First-principles data

alpha-Al2O3 (#167), vanadium replacing Al, charge state +2, free-carrier scattering neglected, defect concentration 1 × 10²⁰ cm⁻³, directionally averaged | PBEsol (partly with r²SCAN force constants) + T-matrix and Boltzmann transport (remark: the same calculation in r2SCAN missed its lab check on dopants that give free carriers; the defect's scattering is probably a little low) | reduction in lattice thermal conductivity at 300 K: 18 % | defect-induced thermal resistivity at 300 K: 6.0 m K/kW
additional N atom in a-Ru50Ta50, one supercell, lowest-energy site, Ta at 2.06, 2.07, 2.10, 2.16 and 2.19 Å | r²SCAN (remark: a most stable site has a host atom moved to another place, and a lower one may have been missed; a learned potential made the glass) | N vib. freq. (lowest of 3, fixed host): 472 cm-1 | vibrational wavenumber of N in the frozen host (intermediate of three modes): 515 cm-1 | highest of the three normal-mode frequencies of nitrogen in a rigid host: 623 cm-1
substitutional N replacing O at the monoclinic HfO2 (011) twin boundary, substitutional on O, 3.2 Å off the boundary plane, supercell charge -1, area per solute 1.13 nm² | r²SCAN (remark: not checked against measurements; no finite-size charge correction; the two grains differ in potential) | impurity segregation energy with respect to a substitutional lattice site in bulk HfO2 (negative if bound): -0.45 eV
adsorbate-free Al (111) facet, C atom (in CH2; bonded to 2 H, and to 2 Al of the surface) of the adsorbed product of the step Me* → CH2* + H* (earlier: Me is adsorbed alone), 0.91 nm⁻² coverage | r²SCAN+rVV10 (remark: the product may have lower forms) | d(C–H): 1.10 angstrom | minimum C–Al bond distance to the substrate: 1.99 angstrom | maximum bond length r_max(C–Al_surf): 2.00 angstrom | height z (z = 0 at the top heavy atom of the adsorbate-free surface): 1.5 angstrom
amorphous In-Ga mixed oxide with a molar In-to-Ga ratio of 1:2, Ga atom (bonded to 4 O at 1.77 to 1.92 Å), non-defective cell, melt-quench realization 8 | r²SCAN with semicore states (remark: such values missed their lab check; a learned potential made the glass) | ⁷¹Ga quadrupolar coupling constant C_Q: 24.3 MHz
dangling-bond center Ga2Al≡As• near the interface between Al2O3 and an As-terminated GaAs(001) substrate, 1.0 Å into the GaAs from interface 2, the lower As-terminated (001) face of GaAs against Al2O3, total charge -1, reaction: As-H + H in a bond of the channel → bare As + H2 | HISS + transition-state theory with a kT/h prefactor (remark: one path at one site in one model; a route with other bond changes is lower; the bonds that change differ from those named; not checked against measurements) | log₁₀ of the forward reaction rate (s⁻¹) including zero-point energy at 125 °C: -1.9 | log₁₀ of the forward reaction rate (s⁻¹) including zero-point energy at 400 °C: 4.4 | decadic logarithm of the ZPVE-corrected rate constant of the reverse reaction in s⁻¹ at 125 °C: -2.1 | decadic logarithm of the ZPVE-corrected rate constant of the reverse reaction in s⁻¹ at 400 °C: 4.3
the aqueous cleavage of the Ge-Ge bond of Ge(OGeH3)3-GeH3 (a cluster model of germanium under its native oxide) by HF, 3 further explicit waters, etchant at 1 mol/L, associative path | ωB97M-V/C-PCM//B3LYP-D4 (remark: this method missed its lab check; the change with temperature is unreliable; ωB97M-V's barriers for Ge and SiGe are far above those from measured etch rates) | log10 of the pseudo-first-order Eyring rate constant per bond in s⁻¹ at 80 °C and 1 mol/L etchant: -13.9
pristine hexagonal La2O3(0001), F atom (in F5Mo; bonded to Mo, and to 2 La of the surface; F-Mo 1.93 Å, F-surface La 2.84 to 2.87 Å; one of 2 alike) of reacted MoF6 (split into F5MoO (with O from the slab, on La) and F (on La)), 0.83 nm⁻² coverage | r²SCAN on r²SCAN+rVV10 geometries (remark: other products may be lower) | Bader charge on F in the ground state: -0.69 e
Ge, Au_{Ge} defect, at the measured lattice, charge -2, spin 1/2, about Cs symmetry, nucleus: Ge with 4 Ge at 2.43 to 2.46 Å, 6.12 Å from the atom with the most spin | PBEsol on HSE06 geometries (remark: not a gapped ground state in this method; sensitive to the k-mesh) | net unpaired spin inside the atomic Voronoi polyhedron: 0.013 electrons
luzonite Ga3AlAs4 (P-43m), Bi on As's site, an ordered alloy | DD-RSH-CAM | single stable charge state of the dopant: 0.00 e
amorphous Ga-Zn mixed oxide with a molar Ga-to-Zn ratio of 2:1, O atom (bonded to 2 Ga and 1 Zn at 1.83 to 2.11 Å), non-defective cell, melt-quench realization 7 | LAK on r²SCAN geometries (remark: such values missed their lab check; a learned potential made the glass) | ¹⁷O quadrupole coupling constant (C_Q): -5.21 MHz
gaseous ZnCl(acac), name: (acetylacetonato)chlorozinc | G0W0@ωB97X-D3(BJ)//ωB97X-D3(BJ) (remark: not checked against measurements) | binding energy of occupied level 20, counted from the highest, with levels of like energy grouped: 18.2 eV | binding energy of occupied level 21, counted from the highest, with levels of like energy grouped: 18.8 eV | binding energy of occupied level 22, counted from the highest, with levels of like energy grouped: 20.0 eV | binding energy of occupied level 23, counted from the highest, with levels of like energy grouped: 23.1 eV | binding energy of occupied level 24, counted from the highest, with levels of like energy grouped: 23.8 eV | binding energy of occupied level 25, counted from the highest, with levels of like energy grouped: 24.5 eV
AlN, nearest-neighbor V_{Al}–Mg_{Al} pair, total magnetization (μB): 3 for q = -1, 2 for q = -2 | HSE (remark: the spin is unsure; the pair isn't bound at some charges; such barriers missed their lab check, and real ones can be far lower) | Marcus barrier for valence-band hole capture by the -2 charge state: 1.14 eV
gas-phase dissociation NbPhF4⁻ → NbF4⁻ + Ph | ωB97M-V//ωB97X-D3(BJ) (remark: not checked against measurements) | ΔE_diss(0 K): 3.07 eV
reaction TiCpCl3* → TiCpCl2* + Cl* on Si-terminated C54-TiSi2(111) precovered with 8.8 Si per nm², simulation cell of 1.36 nm² in the surface plane | r²SCAN+rVV10//rev-vdW-DF2 (remark: the same calculation in rev-vdW-DF2 missed its lab check on clean surfaces' barriers) | transition-state energy relative to the adsorbed reactant: 0.34 eV | TS energy vs. gas-phase reactant: -0.25 eV | ΔE_TS relative to the clean surface (gas-phase reference for both): -0.08 eV
PtAl2 (#225), free-standing (110) slab, 2.29 nm thick,, 11-monolayer film, J ∥ [001], 300 K | PBEsol on rescaled r²SCAN geometries (remark: not checked against measurements) | Sharvin conductance per unit width with E_F shifted by -0.2 eV: 21.5 G₀/nm | Sharvin conductance per unit width with E_F shifted by -0.1 eV: 21.5 G₀/nm | Sharvin conductance per unit width with E_F shifted by +0.1 eV: 19.6 G₀/nm | Sharvin conductance per unit width with E_F shifted by +0.2 eV: 19.0 G₀/nm
Cl-adsorbed Si(111) (θ = 2.6 Cl/nm², clean starting surface: 2×2 with adatoms and rest atoms), reaction 1/2 Cl2(g) → Cl(surface), lateral cell area of 1.53 nm² | r²SCAN+rVV10 (remark: this method missed its lab check on metals; a rebuilt layer, which a real surface needn't reach) | mean ΔE_rxn from zero up to this coverage: -2.90 eV | incremental reaction energy, averaged from 1.3 per nm² up to this coverage: -3.01 eV
bixbyite Sc2O3, nearest-neighbor H_{i}–Zr_{Sc} pair, 0 charge state, on the scandium site with 6 oxygen neighbors between 2.08 and 2.16 Å | r²SCAN (remark: such values missed their lab check) | initial-state ΔE_B(O 1s), defective minus perfect crystal, for a single atom 1.9 Å from the defect centre (lower signed value of 2 site types there): 0.14 eV | initial-state O 1s core-level binding energy shift relative to the pristine crystal for an atom 1.9 Å from the defect center (higher value of 2 inequivalent site types at that distance): 0.23 eV | ΔE_B(O 1s) w.r.t. perfect bulk (initial-state approx., 1 atom, 2.0 Å from defect center): 0.32 eV | ΔE_B(O 1s) w.r.t. perfect bulk (initial-state approx., 1 atom, 2.6 Å from defect center): 0.30 eV | ΔE_B(O 1s) w.r.t. perfect bulk (initial-state approx., 1 atom, 2.9 Å from defect center): 0.24 eV | ΔE_B(O 1s) w.r.t. perfect bulk (initial-state approx., 1 atom, 3.0 Å from defect center): -0.01 eV
all-amorphous HfO2-on-InGaZnO4 stack, In atom (bonded to 4 O at 2.01 to 2.18 Å; 2.4 Å from the defect's centre; 1.5 Å into the amorphous InGaZnO4 from the interface) at an O vacancy (charge 0; 2.4 Å into the amorphous InGaZnO4 from the interface) in a stack | r²SCAN ΔSCF on HSE06 geometries (remark: atoms' shifts narrowly missed their lab check; one small model of the interface; includes a wider rearrangement of the stack; atoms move off their sites) | XPS binding-energy shift of In 3d from the same atom's defect-free value: 0.03 eV
x = 1.75 composition of a-SiOₓ modeled by Si40O70, reaction Si-Si + HCl → Si-Cl + H-Si of one molecule with one Si-Si bond, avg. over 3 typical bond sites | r²SCAN+rVV10 (remark: this method missed its lab check on reaction energies; the glass is a bond-switching model; many such bonds gave no path) | reaction energy ΔE referenced to the isolated molecule and the bare glass, negative if favorable: 0.19 eV
AlN in the flat-layer P6_3/mmc-type hexagonal structure (planarity imposed), with Mg on 16.7% and Ti on 16.7% of cation sites, 0% biaxial strain relative to the wurtzite phase's (0001) plane, one Al32Mg8Ti8N48 SQS cell | HSE06 on r²SCAN+rVV10 geometries (remark: this method missed its lab check) | computed band gap (counting any defect levels): 1.45 eV
MgCl2(10-14), ligand transfer Cl* + Si(CH3)3(NMe2) → NMe2* + SiCl(CH3)3, which hands NMe2 to a top Mg atom (originally bonded to 5 Cl), 1.56 nm² cell | HSE06-D3(BJ)//r²SCAN+rVV10 (remark: r2SCAN+rVV10 missed its lab check on barriers) | E(TS) − E(adsorbed state): 2.30 eV | transition-state energy relative to the separated reactants: 1.20 eV | backward barrier from the adsorbed product state: 0.23 eV
4H-SiC, Ag_{Si} defect, 4H polytype, charge +1, spin 1, on the hexagonal site of Si, about C1 symmetry, nucleus: Ag with 4 C at 2.12 to 2.15 Å, part of the defect, 2.14 Å from the atom with the most spin | r²SCAN on HSE06 geometries (remark: transition-metal guests' couplings missed their lab check; the orbital term is left out, and may be large) | anisotropic ¹⁰⁷Ag hyperfine constant b (A_∥ = a + 2b): 9.43 MHz
β-Si3N4 (P63/m), Tc on Si's site, charge +2, spin 1/2, about Cs symmetry, nucleus: Si with 4 N at 1.71 to 1.78 Å, 3.02 Å from the atom with the most spin, mean of 2 alike | DD-PBE0 on HSE06 geometries | net unpaired spin inside the atomic Voronoi polyhedron: 0.008 electrons
*Zr(C2H5)Cl3 + *H → *ZrCl3 + *C2H6 on ZrAl3(110) (D0₂₃, Al-terminated) | RPBE//rev-vdW-DF2 (remark: this method puts whole depositions too far uphill) | reaction energy relative to isolated adsorbed species, without coadsorbate interactions: -0.21 eV
wurtzite AlN with Mg on 6.25% of the cation sites and Mo on 2.08% of the cation sites, stress-free, one quasi-random Al44Mg3MoN48 cell, uniform polarization reversal through the layered hexagonal structure | r²SCAN (remark: the same calculation in r2SCAN+rVV10 missed its lab check; real films switch at far lower fields) | ideal coercive field from the steepest point of the switching energy profile, forward: 25.9 MV/cm | theoretical intrinsic coercivity from the steepest slope of the polarization-reversal path, backward: 27.3 MV/cm
oxygen vacancy with an added fluorine atom near the interface of orthorhombic Hf0.5Zr0.5O2(100) deposited on amorphous SiO2, within orthorhombic-phase Hf0.5Zr0.5O2 at a distance of 3.0 Å from interface 1 | r²SCAN (remark: one site in one model; shallow levels aren't counted) | stable charge across the gap of orthorhombic Hf0.5Zr0.5O2: 1 e
magnesium substituting for silicon at the (211) twin boundary in C11b WSi2, area per solute atom of 0.85 nm² | r²SCAN (remark: not checked against measurements) | Rice-Wang change in work of separation per solute atom, solute at its most stable site on either fracture surface (negative if embrittling): 0.72 eV | change in the Griffith work of interfacial separation due to the solute (most stable site on either fracture surface): 0.13 J/m² | surface segregation energy from a substitutional site in bulk WSi2, solute at its most stable site on either fracture surface (negative if bound): -0.48 eV
beta-Ga2O3 (C2/m), Cd on Ga's site, charge 0, spin 1/2, on the Ga site with 6 O at a mean 2.00 Å, about C1 symmetry, nucleus: O with 2 Ga at 1.81 to 1.90 Å and 1 Cd at 2.17 Å, 3.42 Å from the atom with the most spin | HSE | PAW-sphere p spin population of the atom: 0.048 electrons
B at the Σ7 (111) twist grain boundary in fcc Cu, substituting on the most open Cu site, one solute atom per 1.16 nm² | r²SCAN (remark: this method missed its lab check) | E_seg vs. interstitial solute in bulk Cu (E_seg < 0: segregation favored): -0.52 eV
NH3-promoted cleavage of the Si-O bond of Si(OH)3-OPO(OH)2 by water in aqueous solution (cluster model of phosphosilicate glass), 3 additional explicit water molecules, 1 M etchant, associative mechanism | ωB97M-V/C-PCM//B3LYP-D4 (remark: this method missed its lab check) | G_rel of the reactant complex (RC) at 25 °C, with the infinitely separated reactants set to zero: -54.8 kJ/mol | first transition-state free energy with respect to infinitely separated reactants (silicon–oxygen bond formation and hydrogen transfer, 25 °C): -10.4 kJ/mol | ΔG(separated reactants → intermediate adduct) at 25 °C: -18.7 kJ/mol | relative Gibbs energy of the post-reaction complex (25 °C, separated reactants as zero): -50.1 kJ/mol
sinoite (Si2N2O), Mn_{Si} defect, charge -1, spin 2, about C1 symmetry, nucleus: Si with 1 O at 1.63 Å and 3 N at 1.68 to 1.73 Å, 2.96 Å from the atom with the most spin | HSE | net unpaired spin inside the atomic Voronoi polyhedron: 0.010 electrons | local s-channel spin population (PAW-sphere projection): 0.002 electrons | PAW-sphere p spin population of the atom: 0.004 electrons | d contribution to the site's PAW-sphere spin magnetisation: 0.002 electrons